When HfZrCN (P4/mmm) (at 3 GPa) is calculated with GGA-PBEsol, the mean density of states in a window of roughly ±0.2 eV centred on E$_F$ is 0.232 states/eV per atom and the avg. Fermi velocity v$_F$ is 8.563 10⁵ m/s.
When PbSiC$_2$ (R3m, no. 160) (-2% (0001) biaxial strain) is calculated with GGA-PBE, the electron band mass is 0.26 m0.
We ran LDA on chalcopyrite CuAlS$_2$ (uniaxially strained by +1% along [001]) and found that its strain energy is 0.353 meV per atom and its σ (uniaxial, tension positive) is 0.639 GPa.
When AlBNSb (P$\bar{6}$m2, no. 187) (using the AlBNAs cell parameters) is calculated with rVV10 (remark: doubtful: it relaxed to a cell whose proportions differ from the given one's by over 8%), the lowest Γ-point phonon frequency excluding acoustic modes (imaginary reported as negative) is -359.8 cm-1.
When AuCuSn8 (C222) is calculated with SevenNet-0 (machine-learned potential), the Hill shear modulus is 7.50 GPa and the Young's modulus (Voigt–Reuss–Hill average) is 21.40 GPa.
When Ge5Si9 (Imm2) (+2.25% shear strain between [100] and [001]) is calculated with Tersoff (force field), the strain energy is 2.265 meV per atom and the shearing stress is 1.539 GPa.
When the hafnium zirconium oxide HfZr$_3$O$_8$ (C2/m, no. 12) (16 GPa) is calculated with GGA-PBEsol (remark: doubtful), the directional harmonic mean hole mass ⟨1/m$_h$*⟩⁻¹ is 0.690 m0.
We ran GGA-PBEsol on ScNbO4 (P21) (remark: doubtful) and found that its electron band mass is 2.69 m0.
We ran rev-vdW-DF2 on h-BN and found that its electron band mass is 0.52 m0.
When the lithium scandium iron oxide LiScFe$_2$O$_4$ (P4/mmm, no. 123) is calculated with GGA-PBE, the formation energy per atom is -1.8 eV per atom.
When the mercury strontium nitride HgSrN (P4$_2$/mmc, no. 131) is calculated with GGA-PBEsol, the bulk modulus B is 63 GPa.
When CsK3Cr2F12 (P-4m2) is calculated with PBE+U, the volume per atom is 18 Å^3/atom.
When SnGeO$_4$ (P2$_1$/c, no. 14) (-1.5% (100) biaxial strain) is calculated with PET-OMat-S (machine-learned potential), the volume per atom is 11 Å^3/atom.
We ran PET-OMat-S (machine-learned potential) on the nickel sulfide NiS (P4$_2$/mmc, no. 131) and found that its Hill shear modulus is 23.04 GPa, its Young's modulus (Voigt–Reuss–Hill average) is 64.58 GPa, its elastic stiffness c11 is 166.2 GPa, its elastic stiffness c12 is 39.40 GPa, its elastic stiffness c13 is 101.8 GPa and its elastic stiffness c33 is 225.0 GPa.
We ran PET-OMat-S (machine-learned potential) on the zirconium palladium silicide ZrPdSi$_2$ (Pmc2$_1$, no. 26) and found that its bulk modulus B is 130 GPa.
We ran GGA-PBEsol on WNbC2 (Pmm2) and found that its volume per atom is 11 Å^3/atom.
We ran GGA-PBE on a sheet of tin sulfide SnS$_2$ (uniaxially strained by -1.6% along a shortest lattice vector) and found that its ⟨d$_{NN}$⟩ is 2.583 angstrom, its thickness between the outermost atoms is 2.974 angstrom, its minimum distance from S to its nearest neighbors is 2.583 angstrom, its maximum distance from S to its first-shell neighbors is 2.608 angstrom and its in-plane strain perpendicular to the loading direction is 0.391 %.
We ran GGA-PBE on the cobalt nickel silicide Co$_3$NiSi$_8$ (R$\bar{3}$m, no. 166) (+3% (0001) biaxial strain) and found that its mean density of states in a window of roughly ±0.4 eV centred on E$_F$ is 0.314 states/eV per atom, its strain energy is 22.33 meV per atom and its average in-plane stress (tensile positive) is 9.223 GPa.
We ran MACE-MPA-0 (machine-learned potential) on PbSn4S5 (I4/mmm) (-0.8% biaxial strain in the (001) plane) and found that its volume per atom is 25 Å^3/atom.
When 4H-SiC (uniaxially strained by -0.5% along [0001]) is calculated with Vashishta (force field), the strain energy is 0.272 meV per atom and the σ (uniaxial, tension positive) is -1.601 GPa.
We ran LDA on delta-MgB$_2$H$_8$ (+1% (100) biaxial strain) and found that its electron band mass is 0.52 m0.
When AgCrSSe (R3m) (+1.5% uniaxial strain along [0001]) is calculated with GGA-PBEsol, the largest local magnetic moment (spin contribution) is 2.706 Bohr magnetons, the strain energy is 1.267 meV per atom and the σ (uniaxial, tension positive) is 1.477 GPa.
When TiSi$_2$O$_6$ (C222, no. 21) (+1.2% (100) biaxial strain) is calculated with GGA-PBE, the electron band mass is 2.75 m0.
When K$_2$SeBr$_6$ (Fm$\bar{3}$m, no. 225) (2 GPa) is calculated with LDA, the electron band mass is 0.22 m0.
We ran MACE-MPA-0 (machine-learned potential) on the barium scandium zirconium sulfide BaSc$_2$ZrS$_4$ (C2/m, no. 12) and found that its bulk modulus B is 59 GPa.
We ran SevenNet-l3i5 (machine-learned potential) on Zr$_4$Nb$_2$CN$_5$ (Pm, no. 6) (remark: without LO-TO splitting) and found that its maximum zone-center phonon frequency (no LO-TO splitting) is 604 cm-1.
We ran GGA-PBE on RhCo$_3$ intermetallic (Cmmm, no. 65) (-0.8% (010) biaxial strain) and found that its unit-cell edge length a is 5.099 angstrom, its cell parameter along the b axis is 7.239 angstrom, its lattice parameter c is 2.565 angstrom, its crystal density is 9.814 g/cc, its ⟨d$_{NN}$⟩ is 2.549 angstrom and its minimum distance from Co to its nearest neighbors is 2.549 angstrom.
We ran optB88-vdW on K$_4$Li$_2$AsP (Amm2, no. 38) (-1.5% (001) biaxial strain) and found that its calculated E$_g$ is 0.9 eV.
We ran GGA-PBEsol on the barium strontium titanium oxide BaSr$_2$Ti$_3$O$_9$ (P$\bar{3}$m1, no. 164) and found that its Hill shear modulus is 116.4 GPa, its Young's modulus (Voigt–Reuss–Hill average) is 288.4 GPa, its elastic stiffness c11 is 341.5 GPa, its elastic stiffness c12 is 106.3 GPa and its elastic stiffness c13 is 105.0 GPa.
When the barium indium niobium oxide Ba$_2$InNbO$_6$ (P4/mmm, no. 123) is calculated with GGA-PBE, the calculated E$_g$ is 0.3 eV.
We ran r²SCAN on the silver chromium oxide Ag$_2$CrO$_4$ (Cmcm, no. 63) and found that its lowest Γ-point phonon frequency excluding acoustic modes (imaginary reported as negative) is 32.27 cm-1.
We ran PBE+D3(BJ) on the zirconium sulfide ZrS$_2$ (P6$_3$/mmc, no. 194) and found that its crystal density is 3.981 g/cc, its ⟨d$_{NN}$⟩ is 2.576 angstrom, its unit-cell edge length a is 3.541 angstrom, its lattice parameter c is 11.94 angstrom and its minimum pair distance r$_{min}$ around Zr sites is 2.576 angstrom. Experiment gives ZrS2 (P-3m1) a density of 3.81 g/cm³.